Sr2LuTaO6 (P21/c, #14) by HSE → net magnetic moment μ 0.00 Bohr magnetons per atom